compound	symmetry	functional	remark	energy of formation [eV per atom]
tetragonal ordered ZnSn₀.₅Si₀.₅P₂	I-4, no. 82	PBEsol+D3(BJ)	-	-0.21
cubic Cs₄FI₃	Pm-3m, no. 221	LDA	-	-2.10
tetragonal Al₅IrTi	P4/mmm, no. 123	SCAN	-	-0.65
monoclinic Br₆F₃LuY₂	C2/m, no. 12	LDA	doubtful: it includes the strain energy of another functional's geometry	-2.87
rhombohedral AlC₂KO₆	R-3, no. 148	r²SCAN-L	-	-2.03
tetragonal AgGaGeSe₄	I-4, no. 82	PBEsol	-	-0.35
monoclinic CoCu₂Fe₂	P2/m, no. 10	PBEsol	-	0.14
LaZnSi	Pmmm	r2SCAN	-	-0.70
orthorhombic ordered Sn₀.₅Ge₀.₂₅Si₀.₂₅O₂	Cmmm, no. 65	rMS-RPBEl	doubtful: it includes the strain energy of another functional's geometry	-1.64
orthorhombic As₂SSc₃	Immm, no. 71	PET-MAD-S 1.6 (machine-learned potential)	-	-1.80
tetragonal AgMg₄Rh	P4/mmm, no. 123	MS-B86bl	-	-0.30
monoclinic ordered Ba₀.₅Sr₁.₅MgAs₁.₅P₀.₅	Cm, no. 8	r2SCAN	-	-1.25
monoclinic HgI₃SbZn₂	Pm, no. 6	PBEsol	-	-0.41
rhombohedral HfN₂Zn	R-3m, no. 166	revTPSS	-	-0.94
rhombohedral AsB₅N₂P₂	R3m, no. 160	r2SCAN	-	-0.20
orthorhombic As₂Ga₂P₂SiZn	Fmm2, no. 42	RPA@r²SCAN	-	-0.40